Calculations on *MoCl5 + *H → *MoCl4 + *HCl on MoSi2(10-11) (hexagonal, Si-terminated) with harmonic transition-state theory on optB88-vdW//rev-vdW-DF2 (remark: the same calculation in rev-vdW-DF2 missed its lab check on barriers; the surface itself rearranges; the saddle is only one stage's, and another may be higher; DFT didn't follow the whole path) yield a log10 k_fwd (s⁻¹ per site, unit coverages) at 200 °C of -1.9, a log10 k_fwd (s⁻¹ per site, unit coverages) at 300 °C of 1.0, a log10 k_fwd (s⁻¹ per site, unit coverages) at 400 °C of 3.1 and a log10 kb (s⁻¹ per site, unit coverages) at 300 °C of 6.5. Calculations on the surface reaction SiH3Br_ads → SiH3_ads + Br_ads on single-crystal Mo(111) with harmonic transition-state theory on RPBE//rev-vdW-DF2 (remark: it probably has a faster way to split; no saddle was found on the path) yield a 200 °C forward rate constant, log10(k/s⁻¹) of 13.0, a 300 °C forward rate constant, log10(k/s⁻¹) of 13.1, a 400 °C forward rate constant, log10(k/s⁻¹) of 13.1, a log10 kb (s⁻¹ per site, unit coverages) at 300 °C of -4.2 and a log10 of the reactive sticking coefficient at 300 °C of 0.0. Calculations on the reaction Ru(EtCp)* + H* → Ru* + EtCpH* on Ru(10-15) (EtCpH: 1-ethylcyclopentadiene) with harmonic transition-state theory on rev-vdW-DF2 (remark: this method missed its lab check on barriers; the saddle is only one stage's, and another may be higher; DFT didn't follow the whole path) yield a log10 k_fwd (s⁻¹ per site, unit coverages) at 200 °C of -4.9, a log10 k_fwd (s⁻¹ per site, unit coverages) at 300 °C of -1.6, a log10 k_fwd (s⁻¹ per site, unit coverages) at 400 °C of 0.7 and a log10 kb (s⁻¹ per site, unit coverages) at 300 °C of 6.3. With harmonic transition-state theory on r2SCAN+rVV10//rev-vdW-DF2, we obtain for the isomerization of cyclic C5* to CCCCC* over Rh(211) (ring-C5: a ring of bare carbon atoms) (remark: the same calculation in rev-vdW-DF2 missed its lab check on barriers; the surface itself rearranges; the slab's lower magnetic state isn't used) a 200 °C forward rate constant, log10(k/s⁻¹) of 8.4, a 300 °C forward rate constant, log10(k/s⁻¹) of 9.3 and a 400 °C forward rate constant, log10(k/s⁻¹) of 9.9.